Simulation summary

PbCa2Br6 (P-31m), (10-10) face, 6.3 Å thick layer by PBEsol => surface energy 0.36 J/m²
Bi2HgRb2Cs2 (R-3m), (11-20) face, 15.9 Å thick layer by MS0 (remark: doubtful: it includes the strain energy of another functional's geometry) => surface energy 0.20 J/m²
Cu2BSe3 (Cmc21), (100) surface, 5.5 Å film by r2SCAN => surface energy 0.40 J/m²
V3Cr2Ru (P4/mmm), (110) surface, 8.2 Å film by r2SCAN => surface energy 3.25 J/m²